DFT results

rev-vdW-DF2 gives Mo2S16TiW4Zr [Amm2] a volume of 18.5 Å³ per atom.
HISS gives Hf2N6Sc3Zr [C2/m] a density of states within about 0.4 eV of the Fermi level of 0.183 states/eV per atom.
Stillinger-Weber (force field) predicts that Hg3SSeTe [Imm2] has a volume of 28.8 Å³ per atom.
HSE06 hybrid DFT gives the (100) surface of Be2SnGeP4 [I-4] (5.3 Å film) (remark: doubtful: the cells may differ in a second way, such as a distortion that only some of them made, so their differences needn't come from the stated change) an ionization potential of 5.15 eV.
HSE12s gives Nb5V(010) [C2/m] (6.8 Å film) (remark: doubtful: it includes the strain energy of another functional's geometry) a surface energy of 2.18 J/m².
OFR2 gives Ni2Ta3 [I4/mmm] a density of states within about 0.2 eV of the Fermi level of 0.742 states/eV per atom.
DFT-LDA predicts that a Ge dopant on a Ga site in Ga2InZr2 [P4/mbm] (1 in 12) has a density of states within about 0.4 eV of the Fermi level of 0.526 states/eV per atom.
r2SCAN+rVV10 gives a neutral Si monovacancy (site 5 of 6) in Ir3Ni5Si8 [Cm] (32-atom cell) a density of states within about 0.4 eV of the Fermi level of 0.272 states/eV per atom.
r2SCAN+D3(BJ)-ATM gives an In dopant on a Hg site in CdCsHgRbSb2 [P3m1] (1 in 4) (remark: doubtful: the moment doesn't fit the electron count, so bands are partly filled on this k-mesh) a net spin moment of the cell of 0.561 μB and a largest spin moment on one atom of 0.103 μB.
rVV10 predicts that a two-dimensional crystal of ClCr2ISe2 [Pmm2] (1 layer) (remark: doubtful) has an electron affinity of 5.93 eV.
PET-OMAD-S (machine-learned potential) gives HfTiCu2Si4 [P4mm] a volume of 14.1 Å³ per atom.
HSE06 hybrid DFT gives the (11-20) surface of Na2Li2SrP2 [R-3m] (8.8 Å film) a computed band gap of 1.51 eV.